Task: estimate the r²SCAN result for the (001) face of bridgmanite (MgO₃Si) (space group Pnma) (outermost layer 2 O, subsurface O, from the bulk band edges).
Answer: electron affinity 0.62 eV

Task: estimate the r²SCAN+U result for the (010) face of yttrium titanium vanadium oxide Y₂TiVO₆ (space group P2₁/c) (outermost layer O, subsurface O and Y, from the bulk band edges).
Answer: electron affinity 2.78 eV

Q: What does HSE06 give for the (210) face of luzonite-type In₀.₇₅Ga₀.₂₅As (space group P4̄3m) (outermost layer As, subsurface 2 In, from the bulk band edges)?
A: The electron affinity is 4.36 eV.

Task: estimate the HSE06 result for the (20-1) surface of Cu2In2SeS3 (space group C2) (ending in Cu over Se, from the bulk band edges).
Answer: electron affinity 4.63 eV

Q: What does r²SCAN+U give for the (111̄) face of manganese gallium fluoride MnGa₂F₆ (space group C2/c) (outermost layer F (out of GaF₄), subsurface Ga, GaF₃ (out of GaF₄) and F, from the bulk band edges)?
A: The electron affinity is 3.04 eV.

Q: What does HSE06 give for the (101̄0) face of hexagonal perovskite Ba₃CaO₉Ru₂ (outermost layer a half-occupied layer of Ba₂Ca₂, subsurface O, from the bulk band edges)?
A: The electron affinity is 1.26 eV.

Task: estimate the r²SCAN result for the (101) face of AgFSrTe (space group P4/nmm) (outermost layer Sr, subsurface AgF, from the bulk band edges).
Answer: electron affinity 1.56 eV

Q: What does HSE06 give for the (010) face of H₈MnN₄Na₂ (space group P2₁/c) (outermost layer a half-occupied layer of H, subsurface H, H, N, H, N, Na, H, Mn, N, NaH, H, N, H, H, N, H, NaH, N, Mn, H, Na, N, H, N, H, H, 2 H and H, from the bulk band edges)?
A: The electron affinity is 1.38 eV.